First-principles data

a slab model of the monoclinic ZrO2 (111) surface (P21/c, free-standing, 8 cation layers) (with 4 H2O taken up on each face per 49 Å² cell) was studied in PBEsol on r2SCAN+rVV10 geometries (remark: not checked against measurements; sensitive to the arrangement of H), where its magnitude of the vacuum potential step across the slab equals 0.00 eV. Within LDA on r2SCAN+rVV10 geometries, a slab model of the tetragonal Hf0.5Zr0.5O2 (112) surface (P42/nmc, free-standing, 8 cation layers) (indexed on a 3.6 × 3.6 × 5.2 Å cell, Hf and Zr in alternate planes, with 3 HF taken up on each face per 37 Å² cell) (remark: not checked against measurements; it may have no barrier to the lower form; sensitive to the arrangement of H; only metastable) is found to have a magnitude of the vacuum potential step across the slab of 0.00 eV. a slab model of the monoclinic HfO2 (010) surface (P21/c, free-standing, 6 cation layers) (with 1 × (O replaced by NH) on each face per 26 Å² cell) was studied in HSE06 on r2SCAN+rVV10 geometries (remark: not checked against measurements; sensitive to the arrangement of H), where its magnitude of the vacuum potential step across the slab equals 0.00 eV and its change in ionization potential relative to the bare film (from the bulk VBM, averaged over both surfaces) equals -1.19 eV. the 6-cation-layer brookite TiO2(100) slab in vacuum (indexed on a 9.2 × 5.4 × 5.1 Å cell, with 1 H2O taken up on each face per 28 Å² cell) was studied in HSE06 on r2SCAN+rVV10 geometries (remark: not checked against measurements; sensitive to the arrangement of H), where its magnitude of the vacuum potential step across the slab equals 0.00 eV and its change in ionization potential relative to the bare film (from the bulk VBM, averaged over both surfaces) equals -0.59 eV.